According to rev-vdW-DF2, an ordered monolayer of the phosphonic acid C8H19O3P (R-PO(OH)2 → RPO3H* + ½ H2, R = octyl) on clean Re(0001) (4.36 molecules per nm², 2 per cell) (remark: this kind of calculation missed its lab check; such changes were mostly too negative) has a change in work function on coating of -2.59 eV. At the BEEF-vdW on rev-vdW-DF2 geometries level, an ordered monolayer of the phosphonic acid C2H7O3P (R-PO(OH)2 → RPO3H* + ½ H2, R = ethyl) on clean Pt(111) (3.75 molecules per nm², 1 per cell) (remark: this kind of calculation missed its lab check; such changes were mostly too negative) shows a change in work function on coating of -1.59 eV. At the r2SCAN+rVV10 on rev-vdW-DF2 geometries level, an ordered monolayer of the sulfonic acid C10H5F17O3S (R-SO3H → RSO3* + H*, R = 1H,1H,2H,2H-perfluorodecyl, H* on a surface anion) on clean monoclinic HfO2(001) (1.9 molecules per nm², 1 per cell) (remark: this kind of calculation missed its lab check; such changes were mostly too negative; the surface may rebuild to a lower form; includes a rearrangement of the surface) shows a change in work function on coating (the step in the vacuum level, with no band bending) of -0.28 eV. At the BEEF-vdW on rev-vdW-DF2 geometries level, an ordered monolayer of the sulfonic acid C4H10O3S (R-SO3H → RSO3* + H*, R = butyl, H* on a surface anion) on bare monoclinic ZrO2(-111) (2.25 molecules per nm², 1 per cell) (remark: this kind of calculation missed its lab check; such changes were mostly too negative) shows a change in work function on coating (the step in the vacuum level, with no band bending) of -1.18 eV. According to rev-vdW-DF2, an ordered monolayer of the thiol C12H26S (R-SH → RS* + H*, R = dodecyl, H* on a surface anion) on bare tetragonal SrTiO3(001), TiO2-ended (3.3 molecules per nm², 1 per cell) (remark: this kind of calculation missed its lab check; such changes were mostly too negative) has a change in work function on coating (the step in the vacuum level, with no band bending) of 0.20 eV. According to r2SCAN+rVV10 on rev-vdW-DF2 geometries, an ordered monolayer of the carboxylic acid C5H10O2 (R-COOH → RCOO* + ½ H2, R = butyl) on clean Ni(111) (5.5 molecules per nm², 2 per cell) (remark: this kind of calculation missed its lab check; such changes were mostly too negative) has a change in work function on coating of -1.39 eV. According to rev-vdW-DF2, an ordered monolayer of the sulfonic acid C12H26O3S (R-SO3H → RSO3* + ½ H2, R = dodecyl) on clean RuAl(110) (3.99 molecules per nm², 1 per cell) (remark: this kind of calculation missed its lab check; r2SCAN+rVV10's magnetism here may be an artefact; such changes were mostly too negative) has a change in work function on coating of -2.50 eV. At the rev-vdW-DF2 level, an ordered monolayer of the silanetriol C10H7F17O3Si (O-H* + R-Si(OH)3 → O-Si(OH)2R* + H2O, R = 1H,1H,2H,2H-perfluorodecyl) on hydroxylated rutile SnO2(110), with 4.7 terminal OH and 4.7 bridging OH per nm² (3.11 molecules per nm², 2 per cell) (remark: this kind of calculation missed its lab check; sensitive to the slab's thickness; such changes were mostly too negative; the silanes aren't cross-linked) shows a change in work function on coating (the step in the vacuum level, with no band bending) of 1.04 eV. At the optB88-vdW on rev-vdW-DF2 geometries level, an ordered monolayer of the carboxylic acid C7H5F9O2 (R-COOH → RCOO* + H*, R = 1H,1H,2H,2H-perfluorohexyl, H* on a surface anion) on bare α-Al2O3(0001) slab (3.41 molecules per nm², 2 per cell) (remark: this kind of calculation missed its lab check; such changes were mostly too negative) shows a change in work function on coating (the step in the vacuum level, with no band bending) of 0.91 eV. At the optB88-vdW on rev-vdW-DF2 geometries level, an ordered monolayer of the carboxylic acid C19H38O2 (R-COOH → RCOO* + ½ H2, R = octadecyl) on clean ZrN(100) (3.18 molecules per nm², 1 per cell) (remark: this kind of calculation missed its lab check; such changes were mostly too negative; noisy by about 0.05 eV) shows a change in work function on coating of 0.22 eV. According to BEEF-vdW on rev-vdW-DF2 geometries, an ordered monolayer of the carboxylic acid C19H38O2 (R-COOH → RCOO* + ½ H2, R = octadecyl) on bare Pd(111) (5.09 molecules per nm², 1 per cell) (remark: this kind of calculation missed its lab check; r2SCAN+rVV10's magnetism here may be an artefact; such changes were mostly too negative) has a change in work function on coating of -1.19 eV. According to optB88-vdW on rev-vdW-DF2 geometries, an ordered monolayer of the phosphonic acid C8H19O3P (R-PO(OH)2 → RPO3H* + H*, R = octyl, H* on a surface anion) on adsorbate-free β-phase Ga2O3(010) (2.91 molecules per nm², 2 per cell) (remark: this kind of calculation missed its lab check; such changes were mostly too negative; protons moved, so the layer isn't quite the equation's product; includes a rearrangement of the surface) has a change in work function on coating (the step in the vacuum level, with no band bending) of -1.08 eV.